Calculations on Ag1 Ga1 S3 Zn1 [Cm, monoclinic] with HSE06 yield a volume per atom of 21.2 Å^3/atom.
Calculations on Ga3 In2 Sb5 [I-4m2, tetragonal] with HSE06 yield a volume per atom of 31.3 Å^3/atom.
With r2SCAN, we obtain for Mo1 N2 V1 [P-6m2, hexagonal] a volume per atom of 9.3 Å^3/atom.
Calculations on Zr2Nb2Ta4SiGe3 [I4mm] with r2SCAN yield a volume per atom of 17.8 Å^3/atom.
With mBEEF, we obtain for HfVTa4Si4 [P4/m] a volume per atom of 15.2 Å^3/atom.
With HSE06, we obtain for Co3 Ir1 Ni1 [Cm, monoclinic] a volume per atom of 12.6 Å^3/atom.
With r2SCAN+D3(BJ), we obtain for Ga8 Se3 Te5 [Pm, monoclinic] a volume per atom of 28.3 Å^3/atom.
Calculations on I1 La1 O4 Sb2 [P4/mmm, tetragonal] with HSE06 yield a volume per atom of 18.2 Å^3/atom.